Calculated properties

CuRe2N4H12O8 (space group #2) | r2SCAN+rVV10 | site-projected magnetic moment of Cu: 0.65 μB
MoRh2Ba3O9 (space group #194) | r²SCAN | energy separation ΔE to the next valence band: 0.00 eV
Ni3CdCs4F12 (space group #166) | r2SCAN+U | average Bader volume of Cs: 31.5 Å3 | average Bader volume of Cd: 14.1 Å3 | average Bader volume of Ni: 8.8 Å3 | average Bader volume of F: 14.0 Å3
VMgF6 (space group #2) | r2SCAN+U shifted to the HSE06 gap | lowest photon energy with direct absorption coefficient α_dir ≥ 1 μm⁻¹: 3.36 eV | calculated absorption edge offset above Eg: 0.05 eV | lowest photon energy with direct absorption coefficient α_dir ≥ 10 μm⁻¹: 6.19 eV | absorption coefficient at 589 nm from direct transitions: 0.00 per μm | η_max of an ideal 0.5 μm thick solar cell (direct transitions only): 1.0 %
Mg2Na3SbS6 (space group #12) | r2SCAN shifted to the HSE06 gap | refractive index at 589 nm normal to the ab plane: 2.37 | n (E ∥ b, λ = 589 nm): 2.62 | refractive index n along [100] at λ = 589 nm: 2.62
TiZr2C2 (space group #12) | r²SCAN | average interband contribution to Im(ε) in the 800–2500 nm range: 27
CuY5S4 (space group #12) | HSE | calculated Eg: 0.00 eV
Pt2PdY4 (space group #166) | r²SCAN | L*: 73 | a* (CIELAB colour): 3 | CIELAB yellow-blue coordinate b*: 16 | C*: 16
ScNaSi2O6 (space group #15) | GW (G0W0@r2SCAN) | calculated Eg: 8.70 eV
Hf2NiSi (space group P21/m) | r²SCAN | plasma frequency: 3.51 eV | RMS Fermi velocity: 3.59 ×10⁵ m/s | electrical resistivity times electron MFP: 15.1 ×10⁻¹⁶ Ω m² | minimum plasma energy ħω_p: 2.77 eV | largest intraband plasma frequency: 4.22 eV | ρλ product along the best axis: 10.9 ×10⁻¹⁶ Ω m²
ScAgSn (space group P-62m) | r²SCAN | plasma frequency: 1.58 eV | RMS Fermi velocity: 3.34 ×10⁵ m/s | electrical resistivity times electron MFP: 67.8 ×10⁻¹⁶ Ω m² | minimum plasma energy ħω_p: 1.32 eV | largest intraband plasma frequency: 2.00 eV | ρλ product along the best axis: 44.6 ×10⁻¹⁶ Ω m²
CuBiSrTe3 (space group #11) | r2SCAN+rVV10 shifted to the HSE06 gap | n (λ = 589 nm, E at 20° to a): 3.94 | n (E ∥ b, λ = 589 nm): 4.19 | refractive index at 32° from [001] at a wavelength of 589 nm: 4.39
Ni2ScLaGe2 (space group #164) | r²SCAN | average volume per atom: 18.1 Å³ per atom
C6H6BFO2 (space group #14) | r2SCAN+rVV10 | C 2p electron count per atom (filled states): 2.8 | centre of gravity of the occupied C 2p states with respect to the top of the valence band: -4.14 eV | H 1s electron count per atom (filled states): 0.6 | centre of gravity of the occupied H 1s states with respect to the top of the valence band: -5.79 eV | B 2p electron count per atom (filled states): 1.3 | centre of gravity of the occupied B 2p states with respect to the top of the valence band: -5.01 eV
CsCl-type AuTm | r²SCAN | ħω_p (intraband, unscreened): 5.94 eV | energy of the lowest plasmon mode: 11.79 eV | localised surface plasmon Q factor (−ε1/ε2) for 633 nm light: 1.2 | opaque-surface solar absorptance α_sol: 34 % | daylight transmission at 10 nm thickness: 56 % | average interband contribution to Im(ε) in the 800–2500 nm range: 30
Ba2Pd5Ag5 (space group Pmmm) | r²SCAN | stiffness coefficient c44: 32.0 GPa | stiffness coefficient c55: 34.6 GPa | stiffness coefficient c66: 41.3 GPa